MACE-MPA-0 (machine-learned potential) predicts that Mg4ZnS2Te2Se (Cm) has a shear modulus (Hill average) of 17.53 GPa, a Young's modulus (Hill average) of 46.53 GPa, a highest zone-centre vibration of the computed cell of 338.1 cm⁻¹, an energy of mixing from Mg4ZnS2Se3 and Mg4ZnS2Te3 in the Imm2 structure of -0.230 meV/atom, a Poisson's ratio (Hill average) of 0.327 and a longitudinal speed of sound in a polycrystal of 4.482 km/s.
MACE-MPA-0 (machine-learned potential) gives MgLaNO (Pmc21) a shear modulus (Hill average) of 23.88 GPa, a Young's modulus (Hill average) of 65.54 GPa, a Poisson's ratio (Hill average) of 0.372, a longitudinal speed of sound in a polycrystal of 4.948 km/s, a transverse speed of sound in a polycrystal of 2.231 km/s and an elastic Debye temperature of 292.9 K.
MACE-MPA-0 (machine-learned potential) predicts that LaTiNi2Ge2 (P-3m1) has a shear modulus (Hill average) of 54.36 GPa, a Young's modulus (Hill average) of 140.1 GPa, an elastic constant C11 of 212.1 GPa, an elastic constant C12 of 80.01 GPa, an elastic constant C13 of 61.70 GPa and an elastic constant C33 of 170.5 GPa.
PET-OMAD-S (machine-learned potential) gives cubic NaAg3ZrSe4 (P-43m, #215) a shear modulus (Hill average) of 8.26 GPa, a Young's modulus (Hill average) of 22.93 GPa, an elastic constant C11 of 55.41 GPa, an elastic constant C12 of 23.34 GPa, an elastic constant C44 of 5.12 GPa and a Poisson's ratio (Hill average) of 0.388.
PET-OMat-S (machine-learned potential) predicts that tetragonal Ca2PtNiGe2 (P-4m2, #115) has a shear modulus (Hill average) of 24.44 GPa, a Young's modulus (Hill average) of 64.18 GPa, an elastic constant C11 of 98.13 GPa, an elastic constant C12 of 19.33 GPa, an elastic constant C13 of 50.31 GPa and an elastic constant C33 of 80.54 GPa.
PET-MAD-S 1.6 (machine-learned potential) gives trigonal Cs2LiAlH6 (P-3m1, #164) a shear modulus (Hill average) of 11.48 GPa, a Young's modulus (Hill average) of 28.22 GPa, an elastic constant C11 of 34.54 GPa, an elastic constant C12 of 13.54 GPa, an elastic constant C13 of -0.03 GPa and an elastic constant C33 of 61.03 GPa.
PET-OMAD-S (machine-learned potential) predicts that hexagonal Sc3Rh2In3 (P-62m, #189) has a shear modulus (Hill average) of 50.55 GPa, a Young's modulus (Hill average) of 129.4 GPa, an elastic constant C11 of 174.0 GPa, an elastic constant C12 of 73.06 GPa, an elastic constant C13 of 68.40 GPa and an elastic constant C33 of 124.9 GPa.
SevenNet-l3i5 (machine-learned potential) predicts that hexagonal ZrCuIn (P63mc, #186) (remark: doubtful: it relaxed to a cell whose proportions differ from the given one's by over 8%) has a shear modulus (Hill average) of 23.58 GPa, a Young's modulus (Hill average) of 65.65 GPa, an elastic constant C11 of 141.9 GPa, an elastic constant C12 of 92.73 GPa, an elastic constant C13 of 92.37 GPa and an elastic constant C33 of 100.5 GPa.